ZrB (zirconium monoboride) [Pnma] by r²SCAN -> average Bader charge of Zr 1.34 e, average Bader charge of B -1.34 e
Cu3WTe4 [P-43m] by r2SCAN+rVV10 -> reflectivity for light of wavelength 450 nm 33 %, reflectivity for light of wavelength 550 nm 46 %, reflectivity for light of wavelength 633 nm 44 %, reflectivity for light of wavelength 650 nm 44 %
SrGeSe3 [C2/m] by r²SCAN -> r2SCAN band gap without spin-orbit coupling 1.49 eV
Y4Sb3Se [Cmmm] by r2SCAN+rVV10 -> density of states at the Fermi energy including spin-orbit interaction 0.23 per eV per atom
Rb2SrPaS4 [P2/m] by r2SCAN+rVV10 -> m(Pa) 0.93 Bohr magnetons
Na2FeIrO6 [Cm] by r2SCAN+U -> ratio of bulk modulus to shear modulus 2.11, longitudinal sound velocity 6.10 km s⁻¹, transverse speed of sound 3.29 km s⁻¹, average speed of sound 3.67 km s⁻¹, Debye temperature θD 492 K, minimum lattice contribution to the thermal conductivity 1.4 W/(m K)
Ti2RhPdCu2Al2 [P-4m2] by r²SCAN -> enthalpy of formation -0.6 eV atom⁻¹
Ir2TiSn [I4/mmm], 193Ir Mössbauer spectrum by r²SCAN -> δIS (Ir, rel. to Ir metal) -0.37 mm/s
C6H8Cl2CuN2 [C2/m] by r2SCAN+rVV10 shifted to the HSE06 gap -> zero-frequency electronic refractive index 1.81, electronic dielectric constant 3.27, RI at 589 nm 1.85, long-wavelength birefringence 0.156, 589 nm birefringence 0.175, Abbe number 22
C20H28Na2O26Zn [C2/m] by r2SCAN+rVV10 -> average electron effective mass 6.20 mₑ
Pd2AuZn [Fm-3m] by r²SCAN -> Drude plasma energy ħΩ_p 5.69 eV, root mean square (RMS) electron velocity on the Fermi surface 8.52 ×10⁵ m/s, ρλ 15.3 ×10⁻¹⁶ Ω m²
In2Ga6Al [Cmmm] by r²SCAN -> average Bader charge of In 0.21 e, average Bader charge of Ga -0.27 e, average Bader charge of Al 1.18 e
Ca2IrGa2 [C2/c], 193Ir Mössbauer spectrum by r²SCAN -> δIS (Ir, rel. to Ir metal) 0.35 mm/s
Na5AgGe2S7 [C2/c] by r2SCAN with spin–orbit coupling -> band gap Eg including spin-orbit coupling (r2SCAN) 2.27 eV
La5CTe4 [I4] by r2SCAN+rVV10 -> nearest-neighbour bond length d(La–C) 2.58 Å, nearest-neighbour bond length d(La–Te) 3.18 Å
Sr2BeGe2O7 [P-421m] by r²SCAN -> ratio of bulk modulus to shear modulus 1.97, longitudinal sound velocity 6.09 km s⁻¹, transverse speed of sound 3.35 km s⁻¹, average speed of sound 3.73 km s⁻¹, Debye temperature θD 468 K, minimum lattice contribution to the thermal conductivity 1.3 W/(m K)
MgNi2As2 [C2/m] by r²SCAN -> interband part of Im ε(ω) at a photon energy of 0.5 eV 40, interband part of Im ε(ω) at a photon energy of 0.75 eV 33, interband part of Im ε(ω) at a photon energy of 1 eV 21, interband part of Im ε(ω) at a photon energy of 1.25 eV 18, interband part of Im ε(ω) at a photon energy of 1.5 eV 16, interband part of Im ε(ω) at a photon energy of 2 eV 16
HgBeSe2 [Pna21] by HSE06 -> computed VBM–CBM gap 1.9 eV
In2Po3 [Imm2] by r2SCAN+rVV10 -> interband part of Im ε(ω) at a photon energy of 3 eV 9.4, interband part of Im ε(ω) at a photon energy of 5 eV 9.2
Ca2MnO4 (dicalcium manganate) [Pbam] by HSE06 -> largest sphere-integrated Mn moment magnitude 2.71 Bohr magnetons [measured: Ca2MnO4 (K2NiF4 type): ordered moment = 2 μB (for Mn, neutron diffraction)]
Cs4Ag3F10 [I4/mmm] by r²SCAN -> Cs 5p electron count per atom (filled states) 5.9, cesium 5p band centre (filled states only, Fermi level at zero) -6.54 eV, Ag 4d electron count per atom (filled states) 9.4, silver 4d band centre (filled states only, Fermi level at zero) -2.79 eV, F 2p electron count per atom (filled states) 5.7, fluorine 2p band centre (filled states only, Fermi level at zero) -3.28 eV
MgPd9Al2 [P4/mmm] by r²SCAN -> shear modulus μ 45.9 GPa, Young's modulus 126 GPa, Poisson's ratio 0.37, D_calc 9.73 g/cm3, bulk modulus (K) 166 GPa, universal elastic anisotropy (AU) 2.7
Zr3Ir2PdZnAl2 [Amm2] by r²SCAN -> real part ε1 of the complex permittivity for 633 nm light 4.2, imaginary part of the dielectric function at 633 nm 27
Hf2ZrIn [P4/mmm] by r²SCAN -> absolute value of the nuclear quadrupole coupling constant of zirconium 16.9 MHz, Zr NQR frequency ν_NQR (highest line) 5.06 MHz, zz component of the In electric-field-gradient tensor in its principal axis system 0.85 ×10²¹ V/m², EFG asymmetry parameter η at the In site 0.00, absolute value of the nuclear quadrupole coupling constant of indium 15.8 MHz, In NQR frequency ν_NQR (highest line) 2.63 MHz